{"formula": "Ag5Eu(10-10) slab", "sg": "P6/mmm, #191", "case": "top layer half a layer of Ag, then EuAg", "xc": "r2SCAN meta-GGA", "work function φ [eV]": 3.4}